DFT results

Compound	Functional	Remark	Result
C2H5(ads) → CH3(ads) + CH2(ads) on Ru(10-11)	harmonic transition-state theory on rev-vdW-DF2	this method missed its lab check on barriers	log10(k_1/s⁻¹), forward step, T = 200 °C 4.0; log10(k_1/s⁻¹), forward step, T = 300 °C 5.6; log10(k_1/s⁻¹), forward step, T = 400 °C 6.8; log10 of the reverse reaction rate per site in s⁻¹ at unit coverages and 300 °C -0.2
MoO2(C2H5)I(ads) → MoO2I(ads) + C2H5(ads) on Mo(110)	harmonic transition-state theory on optB88-vdW//rev-vdW-DF2	the same calculation in rev-vdW-DF2 missed its lab check on barriers	log10(k_1/s⁻¹), forward step, T = 200 °C 8.4; log10(k_1/s⁻¹), forward step, T = 300 °C 9.1; log10(k_1/s⁻¹), forward step, T = 400 °C 9.7